| Crystal | Space group | Theory | Remark | ΔH<sub>mix</sub> relative to AlSCl (P3m1) and AlSeCl (P3m1) [meV/atom] |
|---|---|---|---|---|
| monoclinic Al<sub>2</sub>SeSCl<sub>2</sub> | Pm | rSCAN | doubtful: it includes the strain energy of another functional's geometry | 2.521 |
| trigonal Al<sub>4</sub>SeS<sub>3</sub>Cl<sub>4</sub> | P3m1 | B3LYP | doubtful: it includes the strain energy of another functional's geometry | 1.721 |